DFT results

We ran HSE06 on RhNiCuAl₃ (P4mm) and found that its volume per atom is 12.7 Å^3/atom.